Within r²SCAN on r²SCAN+rVV10 geometries, a C atom (in C3H7ClSi; bonded to 2 H, C and Si) of the adsorbed product of the step O-Si(nPr)Cl2* + H → O-Si(nPr)Cl* + HCl (earlier: Si(nPr)Cl3 binds at O-H and loses Cl as HCl) on silanol-terminated SiO₂ (α-cristobalite, (101) face) with 4.9 single ≡Si–OH sites per nm² (coverage 0.61 per nm²) (remark: the product may have lower forms) is found to have a ground-state partial charge on C from Bader analysis of -0.71 e, a Bader charge on core-ionised C, counting the hole's positive charge of -1.38 e and an extra electrons in the adsorbate's Bader volumes with the core hole relative to the ground state (overestimate of charge transfer) of 0.10.
A C atom (bonded to 3 H and Al, and to Ru of the surface; one of 2 alike) of intact adsorbed AlMe2Cl on adsorbate-free Ru (0001) facet (coverage 0.99 per nm²) was studied in r²SCAN on r²SCAN+rVV10 geometries (remark: at best metastable, as a reacted form is lower), where its ground-state partial charge on C from Bader analysis equals -0.71 e, its Bader charge on core-ionised C, counting the hole's positive charge equals -1.38 e and its extra electrons in the adsorbate's Bader volumes with the core hole relative to the ground state (overestimate of charge transfer) equals 0.53.